Within LAK on r2SCAN geometries, an O atom (neighbours Zn at 1.98 Å (which has 4 O), Zn at 2.04 Å (3 O), In at 2.13 Å (4 O), In at 2.28 Å (5 O); 3.39 Å from the defect) at an O vacancy (charge +1; the missing O was bonded to 1 Ga and 2 Zn; nearest metals Ga at 1.6 Å, Zn at 1.9 Å, Ga at 3.0 Å, Zn at 3.2 Å and Ga at 3.7 Å) in a-InGaZnO4 (low density, 5.53 g/cc) (remark: a learned potential made the glass; this form is never the stable one in HSE06) is found to have a l = 0 component of the spin population in the atom's PAW augmentation sphere of 0.006 electrons and a p spin population ρ_p inside the atom's PAW sphere of 0.053 electrons.

An H atom (neighbours Zn at 1.66 Å (which has 3 O), Ga at 1.69 Å (3 O); nearest O at 2.58 and 2.79 Å) at an O vacancy holding one H (charge 0; as H on metal; the missing O was bonded to 2 Ga and 1 Zn; nearest metals Ga at 1.7 Å, Ga at 1.8 Å, Zn at 2.0 Å, Ga at 3.5 Å and Zn at 3.6 Å) in a-InGaZnO (In:Ga:Zn = 1:3:2) was studied in r2SCAN (remark: a learned potential made the glass; this form is never the stable one in HSE06), where its l = 0 component of the spin population in the atom's PAW augmentation sphere equals 0.051 electrons.

A Zn atom (neighbours O at 1.94, 1.94 and 1.98 Å; nearest metal Zn at 2.93 Å; 1.85 Å from the defect) with the most spin in its sphere at an O vacancy (charge +1; the missing O was bonded to 1 In and 3 Zn; nearest metals Zn at 1.9 Å, Zn at 2.0 Å, Zn at 2.4 Å, In at 2.6 Å and Zn at 3.1 Å) in amorphous In-Zn oxide (In:Zn = 1:3) was studied in r2SCAN (remark: a learned potential made the glass; it may ionize in a larger cell; this form is never the stable one in HSE06), where its l = 0 component of the spin population in the atom's PAW augmentation sphere equals 0.035 electrons, its p spin population ρ_p inside the atom's PAW sphere equals 0.031 electrons and its on-site d spin population (PAW sphere) equals 0.004 electrons.

Within r2SCAN, a Ga atom (neighbours O at 1.88, 1.94, 2.11 and 2.12 Å; nearest metal Ga at 2.87 Å; 1.88 Å from the defect) with the most spin in its sphere at an O vacancy (charge +1; the missing O was bonded to 2 In and 1 Ga; nearest metals Ga at 1.9 Å, In at 2.7 Å, Ga at 3.0 Å, Ga at 3.2 Å and In at 3.2 Å) in indium gallium oxide (amorphous, 1 In per 2 Ga) (remark: a learned potential made the glass; it may ionize in a larger cell; this form is never the stable one in HSE06) is found to have a l = 0 component of the spin population in the atom's PAW augmentation sphere of 0.194 electrons, a p spin population ρ_p inside the atom's PAW sphere of 0.116 electrons and an on-site d spin population (PAW sphere) of -0.003 electrons.

Within HSE06 on r2SCAN geometries, an O atom (neighbours Ga at 1.87 Å (which has 3 O), Ga at 1.89 Å (5 O), Ga at 1.89 Å (5 O); 2.86 Å from the defect) at an O vacancy holding one H (charge 0; as H on metal; the missing O was bonded to 2 Ga and 1 Zn; nearest metals Ga at 1.6 Å, Ga at 1.8 Å, Zn at 2.2 Å, Ga at 2.9 Å and Ga at 3.1 Å) in gallium zinc oxide (amorphous, 5 Ga per 1 Zn) (remark: a learned potential made the glass; it may ionize in a larger cell; this form is never the stable one in HSE06) is found to have a l = 0 component of the spin population in the atom's PAW augmentation sphere of 0.007 electrons and a p spin population ρ_p inside the atom's PAW sphere of 0.062 electrons.

Within LAK on r2SCAN geometries, an In atom (neighbours O at 2.05, 2.07, 2.10, 2.10 and 2.34 Å; nearest metal Ga at 3.12 Å; 5.44 Å from the defect) at an O vacancy (charge +1; the missing O was bonded to 3 In and 1 Zn; nearest metals Zn at 1.9 Å, In at 2.0 Å, In at 2.4 Å, In at 2.7 Å and Zn at 3.5 Å) in a-InGaZnO (In:Ga:Zn = 2:1:1) (remark: a learned potential made the glass; this form is never the stable one in HSE06) is found to have a l = 0 component of the spin population in the atom's PAW augmentation sphere of 0.002 electrons, a p spin population ρ_p inside the atom's PAW sphere of 0.001 electrons and an on-site d spin population (PAW sphere) of 0.000 electrons.

Within LAK on r2SCAN geometries, an In atom (neighbours O at 2.12, 2.13, 2.13, 2.15 and 2.16 Å; nearest metal Zn at 2.93 Å; 2.58 Å from the defect) at an O vacancy (charge +1; the missing O was bonded to 2 In and 2 Zn; nearest metals Zn at 2.1 Å, Zn at 2.2 Å, In at 2.3 Å, In at 2.6 Å and Zn at 3.3 Å) in indium zinc oxide (amorphous, 1 In per 2 Zn) (remark: a learned potential made the glass; it may ionize in a larger cell; this form is never the stable one in HSE06) is found to have a l = 0 component of the spin population in the atom's PAW augmentation sphere of 0.002 electrons, a p spin population ρ_p inside the atom's PAW sphere of 0.001 electrons and an on-site d spin population (PAW sphere) of 0.000 electrons.

A Zn atom (neighbours O at 1.96, 1.97, 1.98 and 1.99 Å; nearest metal Ga at 3.14 Å; 5.21 Å from the defect) at interstitial H (charge 0; as a hydroxyl; nearest metals Ga at 2.4 Å, Zn at 2.5 Å, Ga at 2.6 Å, Zn at 2.7 Å and Zn at 2.8 Å) in gallium zinc oxide (amorphous, 1 Ga per 2 Zn) was studied in LAK on r2SCAN geometries (remark: a learned potential made the glass; this form is never the stable one in HSE06), where its l = 0 component of the spin population in the atom's PAW augmentation sphere equals 0.004 electrons, its p spin population ρ_p inside the atom's PAW sphere equals 0.003 electrons and its on-site d spin population (PAW sphere) equals 0.003 electrons.

An O atom (neighbours Zn at 1.94 Å (which has 4 O), Zn at 1.97 Å (5 O), Zn at 2.02 Å (4 O), In at 2.13 Å (4 O); 3.2 Å from the defect) at an O vacancy (charge +1; the missing O was bonded to 1 In, 1 Ga and 1 Zn; nearest metals In at 2.1 Å, Ga at 2.2 Å, Zn at 2.4 Å, Zn at 3.2 Å and Ga at 3.2 Å) in amorphous In-Ga-Zn oxide (In:Ga:Zn = 1:3:6) was studied in LAK on r2SCAN geometries (remark: a learned potential made the glass; it may ionize in a larger cell; this form is never the stable one in HSE06), where its l = 0 component of the spin population in the atom's PAW augmentation sphere equals 0.005 electrons and its p spin population ρ_p inside the atom's PAW sphere equals 0.036 electrons.

A Ga atom (neighbours O at 1.85, 1.88, 1.92, 1.92 and 2.09 Å; nearest metal Ga at 2.88 Å; 4.54 Å from the defect) at an O vacancy (charge +1; the missing O was bonded to 2 Ga; nearest metals Ga at 1.7 Å, Ga at 1.9 Å, Ga at 3.0 Å, Ga at 3.5 Å and Ga at 3.6 Å) in amorphous Ga2O3 (a-Ga2O3) was studied in LAK on r2SCAN geometries (remark: a learned potential made the glass; this form is never the stable one in HSE06), where its l = 0 component of the spin population in the atom's PAW augmentation sphere equals 0.001 electrons, its p spin population ρ_p inside the atom's PAW sphere equals 0.000 electrons and its on-site d spin population (PAW sphere) equals 0.001 electrons.

Within r2SCAN, an In atom (neighbours O at 2.00, 2.05, 2.13 and 2.18 Å; nearest metal Zn at 3.15 Å; 2.49 Å from the defect) at an O vacancy (charge +1; the missing O was bonded to 1 In and 3 Zn; nearest metals Zn at 1.5 Å, Zn at 2.1 Å, In at 2.5 Å, Zn at 3.5 Å and Ga at 3.6 Å) in a-InGaZnO (In:Ga:Zn = 2:1:2) (remark: a learned potential made the glass; it may ionize in a larger cell; this form is never the stable one in HSE06) is found to have a l = 0 component of the spin population in the atom's PAW augmentation sphere of 0.012 electrons, a p spin population ρ_p inside the atom's PAW sphere of 0.012 electrons and an on-site d spin population (PAW sphere) of 0.006 electrons.

An In atom (neighbours O at 2.08, 2.10, 2.12, 2.17 and 2.18 Å; nearest metal In at 3.09 Å; 4.69 Å from the defect) at an O vacancy (charge +1; the missing O was bonded to 4 Zn; nearest metals Zn at 1.8 Å, Zn at 1.8 Å, Zn at 1.9 Å, Zn at 2.1 Å and Ga at 3.4 Å) in a-InGaZnO (In:Ga:Zn = 5:1:6) was studied in LAK on r2SCAN geometries (remark: a learned potential made the glass; it may ionize in a larger cell; this form is never the stable one in HSE06), where its l = 0 component of the spin population in the atom's PAW augmentation sphere equals 0.004 electrons, its p spin population ρ_p inside the atom's PAW sphere equals 0.003 electrons and its on-site d spin population (PAW sphere) equals 0.001 electrons.

Within r2SCAN, a Ga atom (neighbours O at 1.84, 1.85, 1.87 and 1.87 Å; nearest metal Ga at 2.89 Å; 4.46 Å from the defect) at an O vacancy (charge +1; the missing O was bonded to 3 Ga; nearest metals Ga at 1.9 Å, Ga at 2.3 Å, Zn at 2.8 Å, Ga at 3.0 Å and Zn at 3.4 Å) in amorphous Ga-Zn oxide (Ga:Zn = 1:1) (remark: a learned potential made the glass; this form is never the stable one in HSE06) is found to have a l = 0 component of the spin population in the atom's PAW augmentation sphere of 0.003 electrons, a p spin population ρ_p inside the atom's PAW sphere of 0.003 electrons and an on-site d spin population (PAW sphere) of 0.001 electrons.

Within LAK on r2SCAN geometries, an H atom (neighbours Ga at 1.62 Å (which has 3 O), In at 2.01 Å (4 O); nearest O at 2.51 and 2.69 Å) at an O vacancy holding one H (charge 0; as H on metal; the missing O was bonded to 1 In, 1 Ga and 1 Zn; nearest metals Ga at 1.8 Å, In at 2.1 Å, Zn at 2.5 Å, Ga at 2.9 Å and Zn at 3.1 Å) in amorphous In-Ga-Zn oxide (In:Ga:Zn = 1:2:1) (remark: a learned potential made the glass; it may ionize in a larger cell; this form is never the stable one in HSE06) is found to have a l = 0 component of the spin population in the atom's PAW augmentation sphere of 0.011 electrons.

Within LAK on r2SCAN geometries, an In atom (neighbours O at 2.10, 2.16, 2.18, 2.19, 2.20 and 2.34 Å; nearest metal Zn at 3.11 Å; 3.91 Å from the defect) at interstitial H (charge 0; as H on metal; nearest metals Zn at 1.7 Å, In at 1.8 Å, Zn at 2.7 Å, Ga at 3.3 Å and In at 3.4 Å) in a-InGaZnO (In:Ga:Zn = 1:1:2) (remark: a learned potential made the glass; the structure isn't a minimum in HSE06; this form is never the stable one in HSE06) is found to have a l = 0 component of the spin population in the atom's PAW augmentation sphere of -0.004 electrons, a p spin population ρ_p inside the atom's PAW sphere of -0.004 electrons and an on-site d spin population (PAW sphere) of 0.003 electrons.

Within LAK on r2SCAN geometries, a Ga atom (neighbours O at 1.81, 1.84, 1.85 and 1.86 Å; nearest metal Ga at 2.84 Å; 2.88 Å from the defect) at interstitial H (charge 0; as unbonded H; nearest metals Ga at 2.2 Å, Ga at 2.9 Å, Ga at 3.0 Å, Ga at 3.1 Å and Ga at 3.1 Å) in amorphous In-Ga oxide (In:Ga = 1:5) (remark: a learned potential made the glass; this form is never the stable one in HSE06) is found to have a l = 0 component of the spin population in the atom's PAW augmentation sphere of -0.001 electrons, a p spin population ρ_p inside the atom's PAW sphere of -0.002 electrons and an on-site d spin population (PAW sphere) of 0.001 electrons.